Computed values

At the r2SCAN+D3(BJ) level, tetragonal SrMgZnAl₂ [I-4m2] (lattice parameters set to SrMgZnGa₂ values) shows a calculated band gap of 0.00 eV.
At the MACE-MPA-0 (machine-learned potential) level, Ag2PbGeCl6 [R3] shows an elastic constant C44 of 4.06 GPa, a Poisson's ratio (Hill average) of 0.352, a longitudinal speed of sound in a polycrystal of 2.171 km/s, a transverse speed of sound in a polycrystal of 1.038 km/s and an elastic Debye temperature of 113.2 K.
At the HSE12s level, tetragonal SrCa₂Si [P4/mmm] shows a volume of 35.0 Å³/atom.
According to MACE-MPA-0 (machine-learned potential), rhombohedral Au₂ZnSb [R3m] has a shear modulus (Hill average) of 11.10 GPa, a Young's modulus (Hill average) of 31.74 GPa, an elastic constant C11 of 79.07 GPa, an elastic constant C12 of 66.88 GPa, an elastic constant C13 of 76.57 GPa and an elastic constant C33 of 113.3 GPa.